Computed values

crystal & symmetry & system & functional & result \\
\hline
monoclinic VTeI & P2_1/m & two-dimensional (2D) nanosheet, 1 layer & HSEsol & largest spin moment on one atom 2.223 μB \\
hexagonal Mo2CSi & P-6m2 & - & PET-MAD-S 1.6 (machine-learned potential) & lowest optical phonon at the zone centre (negative if imaginary) 179.1 cm⁻¹ \\